Computed values

LAK ΔSCF on r²SCAN geometries gives an O atom (neighbours Ga at 1.86 Å (which has 4 O), Ga at 1.86 Å (4 O), Ga at 1.88 Å (4 O)) in amorphous InGaZnO4 of low density (5.24 g/cm³) (defect-free, quenched sample 7) (remark: not checked against measurements; a learned potential made the glass) an O 1s XPS binding energy shift vs. the mean over O atoms in the defect-free film of 0.84 eV.

LAK ΔSCF on r²SCAN geometries predicts that an O atom (neighbours Ga at 1.86 Å (which has 4 O), Ga at 1.96 Å (4 O), In at 2.27 Å (5 O), In at 2.57 Å (6 O); 2.08 Å from the defect) at an O vacancy (charge 0; the missing O was bonded to 1 In, 2 Ga and 1 Zn; nearest metals In at 1.7 Å, Ga at 2.0 Å, Zn at 2.1 Å, Ga at 2.2 Å and In at 3.7 Å) in a-InGaZnO (In:Ga:Zn = 3:1:2) (remark: not checked against measurements; a learned potential made the glass; it may ionize in a larger cell) has an O 1s XPS binding energy shift vs. the mean over O atoms in the defect-free film of 0.26 eV.

r²SCAN ΔSCF on r²SCAN+rVV10 geometries predicts that an O atom (in ClMoO; bonded to Mo, and to Ru of the surface) of reacted MoOCl4 (split into ClMoO (on Ru) and 3 × Cl (on Ru)) on bare Ru(0001) slab (adsorbed at a surface density of 0.99 × 10¹⁴ per cm²) (remark: not checked against measurements; other products may be lower) has an O 1s core-electron binding energy shift (ΔCEBE) relative to O bound to Mo in an isolated MoOCl₄ molecule once the adsorbate-free substrate's work function is added of -4.30 eV, an O 1s XPS shift due to initial-state effects, relative to Mo-bound O in MoOCl₄ vapor, after adding the work function of the surface without adsorbate of -1.61 eV and an electronic relaxation part of the work-function-corrected oxygen 1s XPS shift vs. O attached to Mo in MoOCl₄ vapour (Φ of the adsorbate-free surface added) of -2.69 eV.

r²SCAN ΔSCF predicts that the O atom (of those within 4 Å) whose 1s level changes most at an O vacancy (charge +2) in amorphous Ga-Zn oxide (Ga:Zn = 1:5) (remark: not checked against measurements; a learned potential made the glass; without the cell's charged background, about 0.2 eV higher per unit of positive charge; some sites include a lasting rearrangement of the glass) has an O 1s ⟨ΔE_b⟩ over 8 sites (zero at the mean O binding energy of the film without defects) of 0.45 eV, an O 1s chemical shift with respect to the average O 1s binding energy in the defect-free film, lowest of 8 sites of -0.85 eV and an O 1s BE shift vs. the defect-free film's O mean (highest of 8 sites) of 1.28 eV.

r²SCAN ΔSCF predicts that an O atom (of a hydroxyl; neighbours Ga at 1.88 Å (which has 4 O), Zn at 2.03 Å (3 O), In at 2.30 Å (6 O); H at 1.033 Å; 1.03 Å from the defect) at interstitial H (charge -1; as a hydroxyl; nearest metals Ga at 2.3 Å, Zn at 2.4 Å, Zn at 2.5 Å, Ga at 2.6 Å and In at 2.8 Å) in a-InGaZnO (In:Ga:Zn = 1:1:2) (remark: a learned potential made the glass; metals trap two of the electrons, and in HSE06 such forms are almost never as stable as charge +1; includes a lasting rearrangement of the glass; without the cell's charged background, about 0.2 eV higher per unit of positive charge) has an O 1s XPS binding energy shift vs. the mean over O atoms in the defect-free film of 1.52 eV.

HSE06 ΔSCF on r²SCAN geometries gives an O atom (neighbours Zn at 1.92 Å (which has 3 O), Zn at 1.96 Å (4 O), Zn at 2.03 Å (4 O), Zn at 2.06 Å (5 O); 2.75 Å from the defect) at an O vacancy (charge +2; the missing O was bonded to 1 In and 3 Zn; nearest metals In at 2.3 Å, Zn at 2.4 Å, Zn at 2.5 Å, Zn at 2.7 Å and Zn at 3.3 Å) in amorphous indium zinc oxide with an atomic In:Zn ratio of 1:2 (remark: not checked against measurements; a learned potential made the glass; without the cell's charged background, about 0.2 eV higher per unit of positive charge) an O 1s XPS binding energy shift vs. the mean over O atoms in the defect-free film of 0.50 eV.

HSE06 ΔSCF on r²SCAN geometries predicts that an O atom (neighbours Ga at 1.90 Å (which has 4 O), Zn at 1.96 Å (3 O), Zn at 2.11 Å (5 O), In at 2.14 Å (5 O); 2.59 Å from the defect) at an O vacancy holding one H (charge +1; as H on metal; the missing O was bonded to 2 In and 2 Zn; nearest metals Zn at 2.0 Å, In at 2.1 Å, In at 2.4 Å, Zn at 2.6 Å and Zn at 3.1 Å) in a-InGaZnO (In:Ga:Zn = 3:1:1) (remark: not checked against measurements; a learned potential made the glass; without the cell's charged background, about 0.2 eV higher per unit of positive charge) has an O 1s XPS binding energy shift vs. the mean over O atoms in the defect-free film of 1.10 eV.

LAK ΔSCF on r²SCAN geometries gives an O atom (neighbours Ga at 1.81 Å (which has 4 O), Zn at 1.92 Å (4 O), Zn at 1.94 Å (4 O)) in amorphous gallium zinc oxide with an atomic Ga:Zn ratio of 1:2 (melt-quench model no. 1, without defects) (remark: not checked against measurements; a learned potential made the glass) an O 1s XPS binding energy shift vs. the mean over O atoms in the defect-free film of -0.79 eV.

PBEsol ΔSCF on r²SCAN geometries gives O on F's site next to O on F's site in CaF2 (Fm-3m) (charge 0, atom: O with 1 O at 1.54 Å and 4 Ca at 2.26 to 2.66 Å, part of the defect) (remark: such values missed their lab check) an O 1s binding energy minus that of oxygen substituting for fluorine in charge state -1 of 3.82 eV.

LAK ΔSCF on r²SCAN geometries gives the O atom (of those within 4 Å) whose 1s level changes most at an O vacancy holding one H (charge +1) in amorphous indium gallium oxide with an atomic In:Ga ratio of 1:1 (remark: not checked against measurements; a learned potential made the glass; without the cell's charged background, about 0.2 eV higher per unit of positive charge; some sites include a lasting rearrangement of the glass) an O 1s ⟨ΔE_b⟩ over 12 sites (zero at the mean O binding energy of the film without defects) of 0.05 eV, an O 1s chemical shift with respect to the average O 1s binding energy in the defect-free film, lowest of 12 sites of -0.32 eV and an O 1s BE shift vs. the defect-free film's O mean (highest of 12 sites) of 0.59 eV.

r²SCAN ΔSCF on r²SCAN+rVV10 geometries gives an O atom (bonded to 3 Ge of the surface) of reacted O2 (split into 2 × O (on Ge)) on bare (100)-oriented germanium surface with asymmetric dimers in a primitive (2×2) pattern (adsorbed at a surface density of 0.78 × 10¹⁴ per cm²) (remark: not checked against measurements; other products may be lower) an O 1s CLS relative to O coordinated to 2 H in an isolated H₂O molecule of -4.39 eV, an initial-state contribution to the O 1s core-level shift relative to O bonded to 2 H in gas-phase H₂O of 0.84 eV and a final-state relaxation contribution to the O 1s chemical shift from oxygen bonded to 2 hydrogen atoms in the free H₂O molecule of -5.23 eV.

PBEsol ΔSCF on r²SCAN geometries gives Ta on Zn's site in wurtzite ZnO (P63mc) (charge +3, atom: O with 1 Ta at 1.90 Å and 3 Zn at 2.08 to 2.21 Å, 1.9 Å from the defect) (remark: such values missed their lab check) an O 1s core-level binding energy shift from the defect-free crystal of 2.02 eV.

HSE06 ΔSCF on r²SCAN+rVV10 geometries gives an O atom (bonded to C and Hf; accepting an H bond from N; one of 4 alike) of intact adsorbed Hf(OMe)4 on β-Si₃N₄(0001) slab terminated by 6.0 NH₂ and 6.0 NH per square nanometer of surface (adsorbed at a surface density of 0.67 × 10¹⁴ per cm²) (remark: not checked against measurements) an O 1s core-level shift (CLS) from the O with bonded neighbors C and Hf in an isolated Hf(OMe)4 molecule of -1.67 eV.

HSE06 ΔSCF on r²SCAN geometries predicts that a defect pair of an O interstitial and Ge incorporated on the Si sublattice in alpha-quartz O₂Si (#154) (charge 0, atom: O with 1 O at 1.48 Å and 1 Si at 1.66 Å, part of the defect) (remark: such values missed their lab check) has an O 1s core-level binding energy shift from the defect-free crystal of 1.00 eV.

r²SCAN ΔSCF gives an O atom (neighbours In at 2.05 Å (which has 4 O), In at 2.07 Å (5 O), In at 2.12 Å (5 O); 2.22 Å from the defect) at an O vacancy (charge +2; the missing O was bonded to 2 In and 2 Ga; nearest metals In at 2.2 Å, In at 2.5 Å, Ga at 2.5 Å, Ga at 2.6 Å and In at 3.0 Å) in a-InGaZnO (In:Ga:Zn = 2:1:1) (remark: not checked against measurements; a learned potential made the glass; includes a lasting rearrangement of the glass; without the cell's charged background, about 0.2 eV higher per unit of positive charge) an O 1s XPS binding energy shift vs. the mean over O atoms in the defect-free film of 0.06 eV.

HSE06 ΔSCF predicts that an O atom (bonded to 1 Si at 1.61 Å and 1 Hf at 1.93 Å with an angle of 156°; 1.5 Å into the amorphous SiO2 from the SiO2/HfO2 interface nearest the channel's upper face) in a stack of Al-doped HfO2/SiO2 on Si(001) (remark: atoms' shifts narrowly missed their lab check; one small model of the interface) has an O 1s core-level shift relative to the mean binding energy inside the amorphous SiO₂ on the channel's top face of -0.68 eV.